DFT results

Compound & Symmetry & System & Theory & Remark & Surface energy per unit area [J m⁻²] \\
\hline
orthorhombic MgSiN2 & Pna21 & (010) surface, 9.7 Å film & PET-OMat-S (machine-learned potential) & - & 2.0 \\
Al₂AsSb & R3m & (112̄0) slab, 12.6 Å thick film & GGA-PBEsol & - & 0.6 \\
rock-salt LiCl & Fm-3m & (001) surface, 15.4 Å film & PET-OMat-S (machine-learned potential) & - & 0.1 \\
MgCdTe₂ (magnesium cadmium telluride) & R3m & (112̄0) slab, 4.6 Å thick film & PET-OMAD-S (machine-learned potential) & - & 0.3 \\
ZrTaC₂ (zirconium tantalum carbide) & P4/mmm & (110) slab, 4.6 Å thick film & GGA-PBEsol & doubtful: it includes the strain energy of another functional's geometry & 2.0 \\
delta′-NbN & P63/mmc & (10-10) surface, 10.1 Å film & LDA & doubtful: it includes the strain energy of another functional's geometry & 2.4 \\
GeMoSi & Pnma & (100) slab, 9.3 Å thick film & GGA-PBEsol & - & 2.3 \\
wurtzite indium monoantimonide & - & (101̄0) slab, 11.9 Å thick film & PET-MAD-S 1.6 (machine-learned potential) & - & 0.4 \\
zinc-blende AlAs & F-43m & (110) surface, 6.1 Å film & PBE+D3 & doubtful: it includes the strain energy of another functional's geometry & 0.9 \\
BLaNNi & P4/nmm & (100) slab, 3.7 Å thick film & GGA-PBE & doubtful: it includes the strain energy of another functional's geometry & 1.4 \\
indium(II) telluride & P6₃/mmc & (101̄0) slab, 7.5 Å thick film & MACE-MPA-0 (machine-learned potential) & - & 0.2 \\
scheelite-type zirconium(IV) silicate & - & (001) slab, 7.8 Å thick film & rigid-ion Morse (force field) & - & 1.7 \\